DFT results

Ti3Hf2C2N3 in R3m, -1.2% biaxial strain in the (0001) plane / GGA-PBE / lattice parameter a 3.096 Å / unit cell dimension c 38.29 Å / theoretical density 8.880 g/cm^3 / avg. NN distance r_NN 2.176 Å / minimum first-shell coordination distance d_min of Ti 2.138 Å / maximum first-shell Ti–neighbour separation r_max 2.192 Å
MoVS₄ in P6̄m2 / PBE+D3(BJ) / lattice parameter a 3.144 Å / unit cell dimension c 11.82 Å / theoretical density 4.513 g/cm^3 / avg. NN distance r_NN 2.370 Å / minimum first-shell coordination distance d_min of S 2.342 Å / maximum first-shell S–neighbour separation r_max 2.397 Å
Na₂Sb₂Ni₂O₇ in C2/m / PBE+U / lattice parameter a 10.28 Å / b-axis lattice constant 5.667 Å / unit cell dimension c 8.093 Å / β (conventional cell) 99.80 °
AgTlSn₂As₄ in I4̄, at 3 GPa / GGA-PBE / lattice parameter a 6.099 Å / unit cell dimension c 11.98 Å / theoretical density 6.330 g/cm^3 / avg. NN distance r_NN 2.584 Å / mean bond length between the Ag site and its 4 nearest neighbours 2.541 Å
GeSi₃C₃Sn in P3m1, at 6 GPa / r²SCAN / lattice parameter a 3.331 Å / unit cell dimension c 11.28 Å / theoretical density 4.776 g/cm^3 / avg. NN distance r_NN 1.968 Å / minimum first-shell coordination distance d_min of C 1.837 Å / maximum first-shell C–neighbour separation r_max 2.200 Å
Cd2SSe in P4/mmm, -1% biaxial strain in the (001) plane / GGA-PBEsol / lattice parameter a 3.866 Å / unit cell dimension c 5.570 Å / theoretical density 6.698 g/cm^3 / avg. NN distance r_NN 2.734 Å / minimum first-shell coordination distance d_min of Cd 2.734 Å / maximum first-shell Cd–neighbour separation r_max 2.785 Å
KTaO₃ in Amm2 / GGA-PBE / lattice parameter a 4.026 Å / b-axis lattice constant 5.704 Å / unit cell dimension c 5.706 Å / theoretical density 6.795 g/cm^3 [experimental value: KTaO3 (cubic perovskite, Pm-3m): density = 7.012 g/cm³]
ordered Zr₀.₅Ti₀.₅Se₂ in P4̄m2, at 4.5 GPa / GGA-PBEsol / lattice parameter a 4.432 Å / unit cell dimension c 6.390 Å / theoretical density 6.018 g/cm^3 / avg. NN distance r_NN 2.585 Å / minimum first-shell coordination distance d_min of Se 2.552 Å / maximum first-shell Se–neighbour separation r_max 3.324 Å